Formula, Method, Remark, Result
"amorphous Si–La–O–N (22.9 at.% Si, 14.6 at.% La, 51.8 at.% O and 10.6 at.% N)", r²SCAN+rVV10, a learned potential made the glass; this method failed its lab check; its conductivities tend to be low, κAF at 600 K 0.792 W/mK
"amorphous BN:H (74 at.% B, 8 at.% N and 18 at.% H, density 2.446 g/cm³)", r²SCAN+rVV10, a learned potential made the glass; the glass is under strong stress; this method failed its lab check; its conductivities tend to be low, κAF at 600 K 2.09 W/mK
"amorphous Al–Si–Zr–O (18.2 at.% Al, 13.8 at.% Si, 4.4 at.% Zr and 63.6 at.% O)", r²SCAN+rVV10, a learned potential made the glass; this method failed its lab check; its conductivities tend to be low, κAF at 600 K 1.19 W/mK
"amorphous Al–Si–Ti–O (27.7 at.% Al, 6.1 at.% Si, 4.2 at.% Ti and 62 at.% O)", r²SCAN+rVV10, a learned potential made the glass; this method failed its lab check; its conductivities tend to be low, κAF at 600 K 1.56 W/mK
"amorphous Hf–Zr–O–N (23.4 at.% Hf, 11.5 at.% Zr, 56 at.% O and 9.1 at.% N)", r²SCAN+rVV10, a learned potential made the glass; this method failed its lab check; its conductivities tend to be low, κAF at 100 K 0.417 W/mK; κAF at 150 K 0.585 W/mK; κAF at 200 K 0.711 W/mK; κAF at 250 K 0.802 W/mK; κAF at 400 K 0.948 W/mK; κAF at 500 K 0.993 W/mK
amorphous AsTe (atomic ratio As:Te = 14:86), r²SCAN+rVV10, a learned potential made the glass; this method failed its lab check; its conductivities tend to be low, κAF at 600 K 0.137 W/mK
"amorphous In–Sn–Ga–O (17.6 at.% In, 16.5 at.% Sn, 2.6 at.% Ga and 63.3 at.% O)", r²SCAN+rVV10, a learned potential made the glass; this method failed its lab check; its conductivities tend to be low, κAF at 100 K 0.441 W/mK; κAF at 150 K 0.584 W/mK; κAF at 200 K 0.684 W/mK; κAF at 250 K 0.754 W/mK; κAF at 400 K 0.862 W/mK; κAF at 500 K 0.895 W/mK
"amorphous Hf–Zr–O–N (20.8 at.% Hf, 17.7 at.% Zr, 30.8 at.% O and 30.8 at.% N)", r²SCAN+rVV10, a learned potential made the glass; this method failed its lab check; its conductivities tend to be low, κAF at 600 K 1.03 W/mK
amorphous Ge14Sb14As8Te64, r²SCAN+rVV10, a learned potential made the glass; this method failed its lab check; its conductivities tend to be low, κAF at 600 K 0.146 W/mK
"amorphous Nb–Ti–Ba–Si–O (18.6 at.% Nb, 5.7 at.% Ti, 4.1 at.% Ba, 3.2 at.% Si and 68.4 at.% O)", r²SCAN+rVV10, a learned potential made the glass; this method failed its lab check; its conductivities tend to be low, κAF at 100 K 0.373 W/mK; κAF at 150 K 0.509 W/mK; κAF at 200 K 0.606 W/mK; κAF at 250 K 0.677 W/mK; κAF at 400 K 0.799 W/mK; κAF at 500 K 0.840 W/mK
amorphous BaTiO3, r²SCAN+rVV10, a learned potential made the glass; this method failed its lab check; its conductivities tend to be low, κAF at 600 K 0.590 W/mK
amorphous SiTeSe (atomic ratio Si:Te:Se = 40:8:52), r²SCAN+rVV10, a learned potential made the glass; this method failed its lab check; its conductivities tend to be low, κAF at 100 K 0.132 W/mK; κAF at 150 K 0.148 W/mK; κAF at 200 K 0.157 W/mK; κAF at 250 K 0.163 W/mK; κAF at 400 K 0.172 W/mK; κAF at 500 K 0.174 W/mK
"amorphous La–Y–Ba–O (29.7 at.% La, 7.3 at.% Y, 3.7 at.% Ba and 59.3 at.% O)", r²SCAN+rVV10, a learned potential made the glass; this method failed its lab check; its conductivities tend to be low, κAF at 600 K 0.760 W/mK
amorphous Hf39Al36Ti25 oxide, r²SCAN+rVV10, a learned potential made the glass; this method failed its lab check; its conductivities tend to be low, κAF at 600 K 1.20 W/mK
amorphous Ge24Ga12Se64, r²SCAN+rVV10, a learned potential made the glass; this method failed its lab check; its conductivities tend to be low, κAF at 600 K 0.179 W/mK
amorphous In91Mg9 oxide, r²SCAN+rVV10, a learned potential made the glass; this method failed its lab check; its conductivities tend to be low, κAF at 100 K 0.449 W/mK; κAF at 150 K 0.592 W/mK; κAF at 200 K 0.692 W/mK; κAF at 250 K 0.759 W/mK; κAF at 400 K 0.860 W/mK; κAF at 500 K 0.889 W/mK
"amorphous Sn–In–Zn–O (20.8 at.% Sn, 12.8 at.% In, 2.9 at.% Zn and 63.6 at.% O)", r²SCAN+rVV10, a learned potential made the glass; this method failed its lab check; its conductivities tend to be low, κAF at 100 K 0.448 W/mK; κAF at 150 K 0.592 W/mK; κAF at 200 K 0.692 W/mK; κAF at 250 K 0.761 W/mK; κAF at 400 K 0.869 W/mK; κAF at 500 K 0.902 W/mK
"amorphous Al–Zr–O (22.6 at.% Al, 14.5 at.% Zr and 62.9 at.% O)", r²SCAN+rVV10, a learned potential made the glass; this method failed its lab check; its conductivities tend to be low, κAF at 600 K 1.43 W/mK
amorphous Al60Mg33Si7 oxide, r²SCAN+rVV10, a learned potential made the glass; this method failed its lab check; its conductivities tend to be low, κAF at 100 K 0.579 W/mK; κAF at 150 K 0.901 W/mK; κAF at 200 K 1.14 W/mK; κAF at 250 K 1.31 W/mK; κAF at 400 K 1.58 W/mK; κAF at 500 K 1.67 W/mK
"amorphous Hf–Al–O (23.3 at.% Hf, 12 at.% Al and 64.7 at.% O)", r²SCAN+rVV10, a learned potential made the glass; this method failed its lab check; its conductivities tend to be low, κAF at 600 K 1.04 W/mK
"amorphous Si–Al–O–N (24.9 at.% Si, 15.3 at.% Al, 34.1 at.% O and 25.7 at.% N)", r²SCAN+rVV10, a learned potential made the glass; this method failed its lab check; its conductivities tend to be low, κAF at 600 K 1.59 W/mK
"amorphous Ta–Ge–Zn–Al–O (18.4 at.% Ta, 7.9 at.% Ge, 2.8 at.% Zn, 2.5 at.% Al and 68.4 at.% O)", r²SCAN+rVV10, a learned potential made the glass; this method failed its lab check; its conductivities tend to be low, κAF at 600 K 0.769 W/mK
"amorphous B–Zn–Si–O (17.6 at.% B, 16.7 at.% Zn, 7.5 at.% Si and 58.2 at.% O)", r²SCAN+rVV10, a learned potential made the glass; this method failed its lab check; its conductivities tend to be low, κAF at 100 K 0.373 W/mK; κAF at 150 K 0.481 W/mK; κAF at 200 K 0.553 W/mK; κAF at 250 K 0.605 W/mK; κAF at 400 K 0.700 W/mK; κAF at 500 K 0.738 W/mK
amorphous Hf61Ta17Zr17Pb5 oxide, r²SCAN+rVV10, a learned potential made the glass; this method failed its lab check; its conductivities tend to be low, κAF at 100 K 0.379 W/mK; κAF at 150 K 0.522 W/mK; κAF at 200 K 0.633 W/mK; κAF at 250 K 0.715 W/mK; κAF at 400 K 0.849 W/mK; κAF at 500 K 0.891 W/mK